At the r²SCAN level, Al2CuYb (space group No. 166) shows a % change in a per 1% change in cell volume of 0.36 and an axial strain εc (%) at a volume strain of 1% of 0.28. According to r2SCAN+rVV10, NbLiCs2S4 (space group No. 2) has a % change in a per 1% change in cell volume of 0.25, a per cent change in b-axis length for a unit-cell volume change of 1 per cent of 0.43 and an axial strain εc (%) at a volume strain of 1% of 0.33. At the r²SCAN level, Be2TeS (space group No. 122) shows a % change in a per 1% change in cell volume of 0.34 and an axial strain εc (%) at a volume strain of 1% of 0.32. At the r²SCAN level, V3BiO9 (space group No. 20) shows a % change in a per 1% change in cell volume of 0.19, a per cent change in b-axis length for a unit-cell volume change of 1 per cent of 0.45 and an axial strain εc (%) at a volume strain of 1% of 0.35. According to r²SCAN, ZnBa2O3 (space group No. 15) has a % change in a per 1% change in cell volume of 0.52, a per cent change in b-axis length for a unit-cell volume change of 1 per cent of 0.29 and an axial strain εc (%) at a volume strain of 1% of 0.18. According to r²SCAN, Pb3Gd5 (space group No. 193) has a % change in a per 1% change in cell volume of 0.29 and an axial strain εc (%) at a volume strain of 1% of 0.43. According to r²SCAN, RuSrO4 (space group No. 88) has a % change in a per 1% change in cell volume of 0.28 and an axial strain εc (%) at a volume strain of 1% of 0.45. According to r²SCAN, Y3CuGeS7 (space group P63) has a % change in a per 1% change in cell volume of 0.14 and an axial strain εc (%) at a volume strain of 1% of 0.72.